## La2AlCrO6 in P2_1/c
HSE06 results
calculated smallest direct band-gap energy Eg,dir: 4.71 eV

## BaAg2SiTe4 in I222, (010) surface
r2SCAN results
valence band maximum below the vacuum level: 4.97 eV

## ScWN2 in P-1
r2SCAN+rVV10, harmonic results
softest optical mode frequency at the Γ point (r2SCAN, negative for an unstable mode): 149 cm-1
ω_max(Γ) (r2SCAN, no LO-TO splitting): 730 cm-1
ω_min at cell-doubling q-points (r2SCAN, negative if imaginary): 99 cm-1
r2SCAN imaginary soft-mode frequency (most negative value, 0 if none): 0 cm-1
highest r2SCAN phonon frequency: 745 cm-1
mean vibrational frequency from the r²SCAN functional: 394 cm-1

## PZT 80/20 in Cm
the study of doping limits (r2SCAN, against HSE06's band edges) results
E_CBM − E_pin for n-type doping: 1.29 eV

## NaSrCaSi4O10F in P-1
r2SCAN+U ΔSCF, scaled to measurement results
estimated position of the lowest-energy 4f–5d absorption of trivalent cerium: 3.65 eV

## Nb2Mn3Ir in P6_3/mmc
r2SCAN results
formation energy: -0.29 eV/atom

## Mg3CdTe4(113) surface in P-4m2
r2SCAN+rVV10 results
surface energy γ: 0.53 J/m²

## Hg3CdTe4(100) surface in P-43m
the study of adsorption in HSE06 (starting from r2SCAN+rVV10's structures) results
HSE06 adsorption energy of O: 2.29 eV
HSE06 adsorption energy of S: 0.80 eV
HSE06 adsorption energy difference ΔE_O* − ΔE_S*: 1.48 eV

## Cu2NiO2 in C2/c
r2SCAN results
B0: 83 GPa

## Ga4SnSb2Te in I-42m
r2SCAN results
formation energy: -0.21 eV/atom

## MgHfN2 in I4_1/amd
HSE06 results
minimum direct CB1–CB2 splitting near the CBM (HSE06, up to 5 eV): 2.28 eV

## Hf15VO32 in Cm
r2SCAN results
cell volume per atom: 9.9 Å³/atom

## Ni5Ir in C2/m
r2SCAN+rVV10 results
maximum atomic magnetic moment μ_max: 0.91 Bohr magnetons
μ_0M_s: 0.84 T
modulus of the electron spin polarization P(EF): 71 %
energy change from FM to the most stable non-FM ordering: 53 meV per magnetic atom

## Fe8Ir in I4/mmm
r2SCAN results
formation energy: -0.08 eV/atom

## Fe6Ga in R-3m
r2SCAN results
formation energy: -0.07 eV/atom

## SrGeSe2 in Pmc2_1
r2SCAN results
B0: 40 GPa